InCu3O2 in R-3m; DFT-PBEsol; average DOS within approximately ±0.2 eV of the Fermi level 0.078 states/eV per atom; Voigt–Reuss–Hill shear modulus 9.62 GPa; Young's modulus E in the Hill approximation 27.35 GPa; elastic stiffness c11 75.89 GPa; elastic stiffness c12 40.56 GPa; elastic stiffness c13 52.30 GPa
rock-salt indium mononitride (110), 6.6 Å thick film; optB86b-vdW; average DOS within approximately ±0.2 eV of the Fermi level 0.194 states/eV per atom
NbMoSe₄ in Cm, isolated sheet, 1L; r2SCAN+rVV10; average DOS within approximately ±0.2 eV of the Fermi level 0.616 states/eV per atom
AsNbS₄ in Cm, isolated sheet, 2-layer; DFT-PBEsol (remark: doubtful); average DOS within approximately ±0.2 eV of the Fermi level 0.159 states/eV per atom
Fe₃Co₂Ni (110) in P4/mmm, 8.1 Å thick film; DFT-PBEsol; average DOS within approximately ±0.2 eV of the Fermi level 0.710 states/eV per atom; maximum atom-resolved spin moment 2.953 Bohr magnetons
HfZrN₂ (110) in P4/mmm, 6.8 Å thick film; optB88-vdW; average DOS within approximately ±0.2 eV of the Fermi level 0.376 states/eV per atom
PtNiSi (100) in I4̄m2, 5.8 Å thick film; DFT-PBE; average DOS within approximately ±0.2 eV of the Fermi level 0.297 states/eV per atom
sudburyite (palladium monoantimonide); DFT (LDA); average DOS within approximately ±0.2 eV of the Fermi level 0.430 states/eV per atom; Fermi velocity averaged over the Fermi surface 8.214 10⁵ m/s